First-principles data

compound, space group, case, method, conduction band minimum below the vacuum level [eV]
AlInO₃(100), "C2/m, no. 12", 6.3 Å film, PBE+D3(BJ), 4.19
boron nitride, -, sheet, DFT-PBEsol, 1.26
Al₃YN₄(010), "Cm, no. 8", 6.6 Å film, HSE06@PBE, 2.12
SnSiO₄(100), "Pmn2₁, no. 31", 5.9 Å film, DFT-PBEsol, 6.15
MoTiWS₆, "Cm, no. 8", "sheet, 1 layer", optB88-vdW, 6.01
zincblende SiSn(110), -, "4.3 Å film, hydrogen-capped", DFT-PBEsol, 3.15
chalcopyrite silver gallium diselenide(110), "I-42d, no. 122", 4.2 Å film, DFT-PBEsol, 3.81
wurtzite magnesium telluride(10-10), -, 8.0 Å film, DFT (LDA), 3.79